Calculated properties

At the hybrid DFT (HSE06) level, La$_{\mathrm{Zr}}$-Ge$_{\mathrm{Zr}}$ in baddeleyite (zirconium(IV) oxide) (charge 0, spin 1/2, about C1 symmetry, nucleus: Zr with 7 O at 2.02 to 2.37 Å, 2.13 Å from the atom with the most spin) (remark: a lower, rearranged state exists) shows a C$_{Q}$(⁹¹Zr) of -42.1 MHz, an asymmetry parameter of the electric-field-gradient (EFG) tensor of 0.59, a local spin population from Voronoi analysis of -0.018 electrons, a N$_{s}$↑ − N$_{s}$↓ in the atom's PAW sphere of -0.003 electrons, a PAW-sphere p spin population of the atom of -0.001 electrons and an atomic d spin population ρ$_{d}$ (PAW sphere) of -0.013 electrons.